| formula | space group | method | remark | calculated band gap [eV] |
|---|---|---|---|---|
| V2RuTlO8 | C2/m, #12 | HSE06 hybrid DFT | - | 1.92 |
| RhSc3Na3O8 | R-3m, #166 | HSE06 hybrid DFT | - | 1.72 |
| Hf2N | P42/mnm | HSE06 hybrid DFT | - | 0.00 |
| TiLaSiO5 | C2/c, #15 | HSE06 hybrid DFT | - | 3.01 |
| Pt2La2O5 | P42/m, #84 | GW (G₀W₀@r2SCAN) | - | 3.26 |
| LaMoN3 | Ama2 | HSE06 hybrid DFT | - | 1.84 |
| V3Br8 | R-3m, #166 | HSE06 hybrid DFT | - | 0.85 |
| TlBrF2 | C2/m, #12 | HSE06 hybrid DFT | - | 2.53 |
| TcCa2KN4 | Pmn21, #31 | HSE06 hybrid DFT | - | 3.35 |
| MoMnNaF6 | P-31c, #163 | HSE06 hybrid DFT | - | 4.37 |
| Sc5Rh2Ga5 | Immm | r2SCAN meta-GGA | - | 0.00 |
| TbSm3Li4Te8 | R-3m, #166 | HSE06 hybrid DFT | 4f levels left out | 1.39 |
| C14H24Cl12MnN8Nb6 | Fm-3m, #225 | r2SCAN+rVV10 | - | 0.92 |
| ZrS2Br2 | P-1, #2 | HSE06 hybrid DFT | - | 2.26 |
| ScBaIO6 | P312, #149 | HSE06 hybrid DFT | - | 4.37 |
| CoK5PoO2 | P4/mmm, #123 | HSE06 hybrid DFT | - | 2.17 |
| SbSO4F3 | P212121, #19 | HSE06 hybrid DFT | - | 5.03 |
| PdIrP | P4/nmm, #129 | HSE06 hybrid DFT | - | 0.00 |
| Cu2TlCsI4 | I222, #23 | HSE06 hybrid DFT | - | 3.78 |
| Y2GaTe | Cmcm | r2SCAN+rVV10 | - | 0.00 |
| TiCu2Zn3 | P4/mmm | r2SCAN meta-GGA | - | 0.00 |
| V2GdO4 | C2, #5 | HSE06 hybrid DFT | - | 1.49 |
| Fe4MnSi3 | Amm2, #38 | HSE06 hybrid DFT | - | 0.00 |
| K3NbOHF7 | C2/c, #15 | r2SCAN meta-GGA | - | 4.90 |
| PrCe2K3S6 | C2/m, #12 | HSE06 hybrid DFT | 4f levels left out | 2.90 |
| RhAuS2 | R-3m, #166 | HSE06 hybrid DFT | - | 1.61 |
| Ta2MnMg2O8 | C2/c, #15 | HSE06 hybrid DFT | - | 4.41 |
| PtTlLiO4 | Imma, #74 | HSE06 hybrid DFT | - | 2.52 |
| NiKAsO4 | R-3, #148 | HSE06 hybrid DFT | - | 4.81 |
| TiBeBaO4 | Cm, #8 | r2SCAN meta-GGA | - | 4.84 |
| AgCrSnS3 | Cmcm | HSE06 hybrid DFT | - | 1.04 |
| AuV6Ge | Pm-3, #200 | r2SCAN meta-GGA | - | 0.00 |